Calculated properties

Formula; Symmetry; Functional; Remark; SrPb₃–SrSn₃ mixing energy (Pm3̄m endmembers as reference) [meV atom⁻¹]
SrSn2Pb; P4/mmm; DFT (PBEsol); doubtful: it includes the strain energy of another functional's geometry; 5.905